First-principles data

Within DFT (PBE), Lu1 O3 Y1 in R32, no. 155 ((11-20) biaxial strain, ε = +2%) is found to have a mean electron mass of 0.41 m_e. Within DFT (PBE), Ge1 Hf1 N2 in C2/m, no. 12 is found to have a mean electron mass of 0.58 m_e. Within DFT (PBE), Al2 N4 Nb1 O2 Ta1 in P1, no. 1 is found to have a mean electron mass of 3.01 m_e. Within DFT (PBEsol), Al1 Ga3 N4 in Pm, no. 6 (at 15 gigapascals) is found to have a mean electron mass of 0.24 m_e. Ag3 Nb1 Se4 in P-43m, no. 215 was studied in DFT (PBE), where its mean electron mass equals 1.22 m_e. NaYZr2O6 in Amm2 (at 1.5 GPa) was studied in DFT (PBE), where its mean electron mass equals 0.49 m_e. Ge1 O6 Pb2 in C222, no. 21 was studied in DFT (PBE), where its mean electron mass equals 0.34 m_e. A sheet of CdSeMoO6 was studied in rSCAN, where its mean electron mass equals 2.18 m_e. GeSi2N4 in P21/m (+0.8% biaxial strain in the (001) plane) was studied in PBE+D3 (remark: doubtful), where its mean electron mass equals 0.50 m_e. yavapaiite-type BaSnP2O8 (under uniaxial strain of +2.4% in the [001] direction, other dimensions fixed) was studied in DFT (PBE), where its mean electron mass equals 0.70 m_e. Pb5STe4 in I4/mmm (at 1.5 GPa) was studied in SCAN, where its mean electron mass equals 0.19 m_e. La2GaAlO6 in R-3 (on the lattice of In2GaAlO6) was studied in r2SCAN+rVV10, where its mean electron mass equals 0.74 m_e. Within r2SCAN meta-GGA, TlSe-type TlInS2 in I4/mcm is found to have a mean electron mass of 0.39 m_e. hexagonal YAlO3 in P63/mmc, no. 194 was studied in r2SCAN+rVV10, where its mean electron mass equals 0.41 m_e. Within DFT (PBEsol), C6 Si5 Sn1 in P3m1, no. 156 (at 1.5 gigapascals) is found to have a mean electron mass of 0.41 m_e. Mn2 O4 Y1 in C2/c, no. 15 ((001)-plane biaxial strain: +2%, cell clamped out of plane) was studied in DFT (PBE) (remark: not the ground state), where its mean electron mass equals 1.12 m_e. Hf1 O6 Sr2 Ti1 in Pmm2, no. 25 was studied in rSCAN, where its mean electron mass equals 1.35 m_e. Within DFT (PBEsol), Ga2AlN3 in R3 is found to have a mean electron mass of 0.22 m_e. Ge3 Si5 in P-43m, no. 215 ((110) biaxial strain, ε = -1%) was studied in DFT (PBEsol) (remark: doubtful: the gap is so narrow that the bands may be inverted), where its mean electron mass equals 0.32 m_e. Measurements on AlSb (F-43m) find an electron mass of 0.3 m_e (approximate). AlSb in F-43m was studied in PBE+D3(BJ) (remark: doubtful: the k-points may have missed a band edge, or a crossing of bands), where its mean electron mass equals 0.34 m_e. Experiment gives unstrained TiO2 (anatase, I41/amd) an electron mass of 1 m_e (single crystal). anatase TiO2 in I41/amd (-1.6% biaxial strain in the (100) plane) was studied in r2SCAN meta-GGA, where its mean electron mass equals 0.61 m_e. pyrargyrite (Ag3SbS3) in R3c (at 1.5 GPa) was studied in DFT (PBE), where its mean electron mass equals 0.42 m_e. Within revTPSS, Ge1 O4 Si1 in Cc, no. 9 ((100) biaxial strain, ε = -1%) is found to have a mean electron mass of 0.55 m_e. Bi1 Cl1 Cu1 N1 in R3m, no. 160 was studied in rev-vdW-DF2 (remark: doubtful), where its mean electron mass equals 0.30 m_e.